DFT results

compound & symmetry & theory & transverse sound velocity v$_{t}$ of the polycrystalline aggregate [km/s] & θ$_{D}$ from the mean sound velocity [K] & lab value \\
\hline
zinc-blende lithium bromide & - & RPBE & 1.662 & 183.8 & LiBr (NaCl structure, Fm-3m): Debye temperature = 249 K (298 K, from elastic constants, from room-temperature elastic constants); LiBr (rock salt, Fm-3m): transverse speed of sound = 2.083 km/s (295 K, Hill average of single-crystal elastic constants, ultrasonic pulse) \\
Hg1 Mg2 S2 Se1 & Cm & LDA & 1.919 & 224.1 & - \\